Calculated properties

Task: estimate the PET-MAD-S 1.6 (machine-learned potential) result for CoNiSi4 [#123] (+1% isotropic strain within the (001) plane).
Answer: lowest optical phonon at the zone centre (negative if imaginary) 191.1 cm⁻¹

Q: What does revPBE+D3(BJ) give for 2H-CuInO2 [#194] (+3.6% isotropic strain within the (0001) plane)?
A: The lowest optical phonon at the zone centre (negative if imaginary) is 31.04 cm⁻¹.

Experimentally, GaN (P63mc) has an electronic permittivity of 5.35 (wurtzite, high-frequency) and a refractive index of 2.5 (wurtzite, 298 K, near band gap energy).
Q: What does DFT (PBEsol) give for wurtzite GaN [P63mc]?
A: The lowest optical phonon at the zone centre (negative if imaginary) is 137.9 cm⁻¹, the mean electronic relative permittivity is 5.847 and the long-wavelength refractive index (mean over directions) is 2.418.

Q: What does rigid-ion Morse (force field) give for MgAl2O4 [Imma]?
A: The lowest optical phonon at the zone centre (negative if imaginary) is 213.1 cm⁻¹.

Task: estimate the MACE-MPA-0+D3(BJ) (machine-learned potential) result for Cs2BaPbBr6 [#123].
Answer: lowest optical phonon at the zone centre (negative if imaginary) -34.05 cm⁻¹

When SiC (P63mc) is measured, the electronic permittivity is 6.84 (2H, along c) and the refractive index is 2.6686 (2H, at 500 nm). When SiC (moissanite, P63mc) is measured, the size of the birefringence is 0.043 (synthetic).
Q: What does DFT (PBE) give for wurtzite SiC?
A: The lowest optical phonon at the zone centre (negative if imaginary) is 256.7 cm⁻¹, the mean electronic relative permittivity is 7.077, the long-wavelength refractive index (mean over directions) is 2.660 and the birefringence (extraordinary less ordinary index) is 0.069.

Q: What does SevenNet-0 (machine-learned potential) give for BaSr2Nb3O9 [#123]?
A: The lowest optical phonon at the zone centre (negative if imaginary) is 56.85 cm⁻¹.

Task: estimate the PET-MAD-S 1.6 (machine-learned potential) result for ZrNbGe4 [#22].
Answer: lowest optical phonon at the zone centre (negative if imaginary) 88.65 cm⁻¹